{"compound": "Al4 Mn1 Se8 Zn1", "space_group": "No. 81", "method": "r²SCAN+rVV10", "root-mean-square displacement of Zn along one axis at 298 K [Å]": 0.114, "root-mean-square displacement of Mn along one axis at 298 K [Å]": 0.116, "root-mean-square displacement of Al along one axis at 298 K [Å]": 0.102, "root-mean-square displacement of Se along one axis at 298 K [Å]": 0.103}
{"compound": "Dy2 O1 S2", "space_group": "No. 62", "method": "DFT (r2SCAN)", "root-mean-square displacement of Dy along one axis at 298 K [Å]": 0.077, "root-mean-square displacement of O along one axis at 298 K [Å]": 0.076, "root-mean-square displacement of S along one axis at 298 K [Å]": 0.086}